Computed values

Compound; Space group; Functional; Frequency of the lowest Γ-point optical mode (negative values denote imaginary frequencies) [cm-1]
Fe2Ni5; R-3m; DFT-PBEsol; 67.59
orthorhombic MoCoGe; Pnma; SevenNet-l3i5 (machine-learned potential); 85.87
rhombohedral YAgOSe; R3̄m; DFT-PBEsol; 76.05
rhombohedral Y₂SnN; R3̄m; DFT-PBEsol; 85.87
monoclinic Pt₃Pd₂Ga; C2/m; PET-MAD-S 1.6 (machine-learned potential); 50.87
monoclinic Sc₈C₂O; C2/m; DFT-PBEsol; 121.3
monoclinic GaAl₂AsSb₂; Cm; PET-OMat-S (machine-learned potential); 61.28
trigonal Sr₂MgS₃; P3̄m1; DFT-PBEsol; 90.99
tetragonal CaPdGa₂Ge; I4mm; MACE-MPA-0 (machine-learned potential); 73.02
SrCa3Zn2; P4mm; DFT-PBEsol; 47.25
orthorhombic Co₄Pt₃Ni; Immm; MACE-MPA-0 (machine-learned potential); 87.01
tetragonal BaFeCoP₂; I4̄m2; DFT (r2SCAN); 99.08